Within r2SCAN+rVV10, Fr3NaBr4 (Cmmm) is found to have a Bader volume averaged over Fr sites of 45.2 Å³, a Bader volume averaged over Na sites of 11.9 Å³ and a Bader volume averaged over Br sites of 48.8 Å³.
α-BaCu2S2 was studied in r2SCAN, where its Bader volume averaged over Ba sites equals 23.9 Å³, its Bader volume averaged over Cu sites equals 13.4 Å³ and its Bader volume averaged over S sites equals 22.8 Å³.
Mg2Au4AlSn (R-3m) was studied in r2SCAN, where its Bader volume averaged over Mg sites equals 5.7 Å³, its Bader volume averaged over Au sites equals 26.2 Å³, its Bader volume averaged over Al sites equals 7.4 Å³ and its Bader volume averaged over Sn sites equals 21.3 Å³.
the francium americium niobium oxide FrAmNb2O7 (Pmc2_1, no. 26) was studied in r2SCAN, where its Bader volume averaged over Fr sites equals 35.8 Å³, its Bader volume averaged over Am sites equals 16.5 Å³, its Bader volume averaged over Nb sites equals 9.4 Å³ and its Bader volume averaged over O sites equals 14.2 Å³.
Within r2SCAN, ZrTaAlC (P-3m1) is found to have a Bader volume averaged over Zr sites of 14.0 Å³, a Bader volume averaged over Ta sites of 15.9 Å³, a Bader volume averaged over Al sites of 20.5 Å³ and a Bader volume averaged over C sites of 12.4 Å³.
Within r2SCAN+rVV10, the strontium gadolinium gold telluride SrGdAuTe3 (Cmcm, no. 63) is found to have a Bader volume averaged over Sr sites of 20.4 Å³, a Bader volume averaged over Gd sites of 18.4 Å³, a Bader volume averaged over Au sites of 25.9 Å³ and a Bader volume averaged over Te sites of 39.3 Å³.
the Y-Au-In compound YAu4In3 (R-3m, no. 166) was studied in r2SCAN, where its Bader volume averaged over Y sites equals 15.2 Å³, its Bader volume averaged over Au sites equals 24.7 Å³ and its Bader volume averaged over In sites equals 18.3 Å³.
Within r2SCAN, ordered Hf2.5Zr1.5N (Ibam, no. 72) is found to have a Bader volume averaged over Hf sites of 21.4 Å³, a Bader volume averaged over Zr sites of 18.0 Å³ and a Bader volume averaged over N sites of 12.1 Å³.
BiInTaO6 (P42nm) was studied in r2SCAN, where its Bader volume averaged over Bi sites equals 15.4 Å³, its Bader volume averaged over In sites equals 11.6 Å³, its Bader volume averaged over Ta sites equals 9.2 Å³ and its Bader volume averaged over O sites equals 13.8 Å³.
K2Sr(SO4)2 (R-3m, no. 166) was studied in r2SCAN, where its Bader volume averaged over K sites equals 17.5 Å³, its Bader volume averaged over Sr sites equals 16.9 Å³, its Bader volume averaged over S sites equals 3.4 Å³ and its Bader volume averaged over O sites equals 15.0 Å³.
the cesium copper mercury chloride CsCuHg2Cl8 (P-1, no. 2) was studied in r2SCAN+rVV10, where its Bader volume averaged over Cs sites equals 36.4 Å³, its Bader volume averaged over Cu sites equals 10.8 Å³, its Bader volume averaged over Hg sites equals 23.9 Å³ and its Bader volume averaged over Cl sites equals 29.7 Å³.
Tl2PaBr6 (P21/c) was studied in r2SCAN+rVV10, where its Bader volume averaged over Tl sites equals 31.8 Å³, its Bader volume averaged over Pa sites equals 20.4 Å³ and its Bader volume averaged over Br sites equals 38.0 Å³.
Within r2SCAN+rVV10, the rubidium potassium indium antimonide Rb2KInSb2 (Ibam, no. 72) is found to have a Bader volume averaged over Rb sites of 34.2 Å³, a Bader volume averaged over K sites of 23.4 Å³, a Bader volume averaged over In sites of 26.1 Å³ and a Bader volume averaged over Sb sites of 59.7 Å³.
Within r2SCAN, Li2B2Se5 (C2/c, no. 15) is found to have a Bader volume averaged over Li sites of 3.9 Å³, a Bader volume averaged over B sites of 6.7 Å³ and a Bader volume averaged over Se sites of 29.2 Å³.
K4RaCl6 (Cmcm) was studied in r2SCAN+rVV10, where its Bader volume averaged over K sites equals 21.2 Å³, its Bader volume averaged over Ra sites equals 31.4 Å³ and its Bader volume averaged over Cl sites equals 38.0 Å³.
Within r2SCAN, the rhodium tantalum oxide RhTaO4 (P2/c, no. 13) is found to have a Bader volume averaged over Rh sites of 11.7 Å³, a Bader volume averaged over Ta sites of 9.2 Å³ and a Bader volume averaged over O sites of 11.3 Å³.
Mg(NO3)3 (Cc, no. 9) was studied in r2SCAN, where its Bader volume averaged over Mg sites equals 4.8 Å³, its Bader volume averaged over N sites equals 5.5 Å³ and its Bader volume averaged over O sites equals 15.4 Å³.
Within r2SCAN, BaCd(SeO3)2 (Pnma, no. 62) is found to have a Bader volume averaged over Ba sites of 24.1 Å³, a Bader volume averaged over Cd sites of 15.8 Å³, a Bader volume averaged over Se sites of 16.5 Å³ and a Bader volume averaged over O sites of 14.9 Å³.
Within r2SCAN, Sr2NF (R-3m, no. 166) is found to have a Bader volume averaged over Sr sites of 18.6 Å³, a Bader volume averaged over N sites of 21.1 Å³ and a Bader volume averaged over F sites of 17.1 Å³.
Within r2SCAN, the hafnium copper nitride Hf3CuN (Cmcm, no. 63) is found to have a Bader volume averaged over Hf sites of 15.4 Å³, a Bader volume averaged over Cu sites of 20.9 Å³ and a Bader volume averaged over N sites of 11.9 Å³.
Rb2As3 (Fmmm) was studied in r2SCAN+rVV10, where its Bader volume averaged over Rb sites equals 30.1 Å³ and its Bader volume averaged over As sites equals 37.1 Å³.
the strontium bismuth oxide Sr3BiO6 (R-3, no. 148) was studied in r2SCAN, where its Bader volume averaged over Sr sites equals 17.9 Å³, its Bader volume averaged over Bi sites equals 12.8 Å³ and its Bader volume averaged over O sites equals 18.0 Å³.
the Fe-Ni-Rh compound Fe5Ni6Rh (Cmmm, no. 65) was studied in r2SCAN, where its Bader volume averaged over Fe sites equals 10.6 Å³, its Bader volume averaged over Ni sites equals 11.5 Å³ and its Bader volume averaged over Rh sites equals 14.8 Å³.
Within r2SCAN, the barium niobium oxide Ba2Nb2O7 (Cmc2_1, no. 36) is found to have a Bader volume averaged over Ba sites of 22.6 Å³, a Bader volume averaged over Nb sites of 9.5 Å³ and a Bader volume averaged over O sites of 14.4 Å³.